DFT results

Formula	Symmetry	Theory	α<sub>dir</sub>(589 nm) [per μm]	Theoretical maximum power conversion efficiency of a 0.5 μm thick solar cell from direct absorption [%]
Pa<sub>6</sub>NCl<sub>15</sub>	Im-3m, No. 229	r2SCAN+rVV10 shifted to the HSE06 gap	20	24.9
Ce<sub>2</sub>Pa<sub>2</sub>O<sub>7</sub>	Fd-3m, No. 227	r2SCAN shifted to the HSE06 gap	28	28.7
Sr<sub>2</sub>MnSnO<sub>6</sub>	Fm-3m, No. 225	r2SCAN+U shifted to the HSE06 gap	0.00	3.0
Al<sub>4</sub>SbAs<sub>3</sub>	P-43m, No. 215	r2SCAN+rVV10 shifted to the HSE06 gap	0.69	17.4
TcSeS	F-43m, No. 216	r2SCAN shifted to the HSE06 gap	33	15.7
UPa₃Cs₄S₁₂	Im3̄m	r2SCAN+rVV10 shifted to the HSE06 gap	10	27.6
Ca<sub>3</sub>Ge<sub>3</sub>Mo<sub>2</sub>O<sub>12</sub>	Ia-3d, No. 230	r2SCAN+U shifted to the HSE06 gap	0.00	1.4
Ba<sub>2</sub>AuBi	Fm-3m, No. 225	r2SCAN+rVV10 shifted to the HSE06 gap	34	17.8
TiIrBi	F-43m	r2SCAN shifted to the HSE06 gap	8.0	31.4
LiRa<sub>2</sub>AmO<sub>6</sub>	Fm-3m, No. 225	r2SCAN shifted to the HSE06 gap	0.00	11.3